[HSE] Zn₂LaPN₄(101) (space group No. 121), a half-occupied layer of La termination above N, from the bulk band edges: ionization potential = 3.3 eV
[HSE] zavaritskite (BiOF) (space group P4/nmm), (100) surface, ending in BiOF over BiOF, from the bulk band edges: ionization potential = 6.2 eV
[r2SCAN+rVV10] MgZn3Te4 (space group I-42m), (001) surface, ending in half a plane of Zn over 2 Te, from the bulk band edges: ionization potential = 5.4 eV
[r2SCAN+U] Fe2ScF9 (space group P-3m1), (10-10) surface, ending in half a plane of F over FeF, 2 F and ScF, from the bulk band edges: ionization potential = 10.8 eV
[HSE] Mg2SeS (space group R-3m), (10-14) surface, ending in Mg2SeS over Mg2SeS, from the bulk band edges: ionization potential = 5.5 eV
[r²SCAN] MoBa₂O₅(001) (space group No. 1), O termination above Ba, O and Ba, from the bulk band edges: ionization potential = 5.0 eV
[HSE] gallium(III) arsenide (GaAs), (110) surface plane, GaAs termination above GaAs, from the bulk band edges: ionization potential = 5.3 eV [experimental value: ionisation energy 5.4 eV (single crystal, (110) face, cleaved surface, photoelectric yield spectra)]
[r²SCAN] chalcopyrite CdGeP2 (space group I-42d), (110) surface, ending in P over CdGe, from the bulk band edges: ionization potential = 5.3 eV